- NaKTe in F-43m: mTASK effective mass of electrons 0.39 m0
- WRu3 in I4/mmm: r2SCAN+SOC V/N 14 Å³ per atom
- NiGeN2 in P63/mmc: DFT (r2SCAN) calculated density 6.442 g/cm³, average nearest-neighbor distance ⟨dNN⟩ 1.899 Å, lattice parameter a 2.890 Å, cell length c 11.36 Å, avg. NN distance at the Ni site (6 neighbors) 1.919 Å
- BiIn2SbTe6 in Pm, -1.5% biaxial strain in the (001) plane: rVV10 (remark: without LO-TO splitting) maximum zone-center phonon frequency (no LO-TO splitting) 148 cm^-1
- BiGaO3 in Pcca, +1.2% axial strain in the [001] direction: DFT (r2SCAN) mean clamped-ion dielectric constant 4.751, long-wavelength index of refraction (isotropic average) 2.180
- Ta5Ru in Cmmm, +4.5% uniaxial strain along [100], other dimensions held: DFT-PBEsol frequency of the lowest Γ-point optical mode (negative values denote imaginary frequencies) 98.92 cm^-1
- Ta2In in I4/mmm, with the lattice vectors of V2In: DFT-PBEsol theoretical electronic band gap 0.0 eV
- ZrNBr in R-3m: rVV10 theoretical direct gap Eg,dir 2.034 eV